Task: estimate the r²SCAN with spin–orbit coupling result for CsLi₂ICl₂ (P2₁/m, #11).
Answer: hole-band spin splitting 0.00 meV, valence-band spin-splitting coefficient α 0.00 eV Å, conduction-electron spin splitting 0.00 meV and conduction-band spin-splitting coefficient α 0.00 eV Å

Task: estimate the r²SCAN with spin–orbit coupling result for K₂TlPaTe₄ (P2/m, #10).
Answer: hole-band spin splitting 0.00 meV, valence-band spin-splitting coefficient α 0.00 eV Å, conduction-electron spin splitting 0.00 meV and conduction-band spin-splitting coefficient α 0.00 eV Å

Task: estimate the r²SCAN with spin–orbit coupling result for RbLiSnS₂ (C2/m, #12).
Answer: hole-band spin splitting 0.00 meV, valence-band spin-splitting coefficient α 0.00 eV Å, conduction-electron spin splitting 0.00 meV and conduction-band spin-splitting coefficient α 0.00 eV Å

Q: What does r²SCAN with spin–orbit coupling give for C₁₈H₂₈Br₂O₂ (P-1, #2)?
A: The hole-band spin splitting is 0.00 meV, the valence-band spin-splitting coefficient α is 0.00 eV Å, the conduction-electron spin splitting is 0.00 meV and the conduction-band spin-splitting coefficient α is 0.00 eV Å.